rev-vdW-DF2 gives the splitting of surface-bound H₂O₂ into 2 surface-bound OH fragments on rhodium(111) with a pre-existing oxygen coverage of 11.9 atoms per nm² (periodic surface cell of 1.01 square nanometres) a O-O distance in the transition state (breaking bond) of 1.99 Å, a magnitude of the transition state's imaginary frequency (rigid slab) of 187 cm-1, a net Bader charge on the adsorbate in the transition state of -0.29 e and a zero-point correction to the forward barrier of -0.09 eV.